DFT results

crystal, theory, length of the breaking Ir-O bond in the transition state [angstrom], "ν_imag of the transition state (magnitude, slab frozen) [cm⁻¹]", Bader charge on the adsorbate in the transition state (net) [e], ZPE(TS) − ZPE(reactant state) [eV]
dissociation of adsorbed Ir(CF3C(O)CC(CF3)O) into Ir* and CF3C(O)CC(CF3)O* on Ir(100), rev-vdW-DF2, 2.90, 119, -0.80, -0.01